Within r²SCAN, rhombohedral Br2CdP2Y2 (R3m) (+1.5% biaxial strain parallel to (0001)) is found to have a cell volume per atom of 29.9 A^3/atom.